Calculations on Zn on Ga's site next to a vacancy of Ga in wurtzite GaN [P63mc] (charge -1, spin 3/2, about C1 symmetry, nucleus: Ga with 4 N at 1.90 to 1.97 Å, 1.9 Å from the atom with the most spin) with HSE06 yield a CQ(⁶⁹Ga) of 14.1 MHz, a ηQ of 0.83, a site spin magnetisation (Voronoi-cell integration) of -0.004 electrons, an atomic s spin population ρs (PAW sphere) of -0.006 electrons, a local p-channel spin population (PAW-sphere projection) of -0.011 electrons and a d contribution to the site's PAW-sphere spin magnetisation of 0.010 electrons. With DD-PBE0 on HSE06 geometries, we obtain for a complex of a Mg-on-Ga substitution and a C-on-O substitution in beta-Ga2O3 [C2/m] (charge 0, spin 1/2, on the O site with 3 Ga at a mean 1.91 Å and the Ga site with 6 O at a mean 2.00 Å, about C1 symmetry, nucleus: Ga with 3 O at 1.83 to 1.89 Å and 1 C at 1.93 Å, 1.93 Å from the atom with the most spin) a CQ(⁶⁹Ga) of -44.2 MHz and a site spin magnetisation (Voronoi-cell integration) of 0.015 electrons.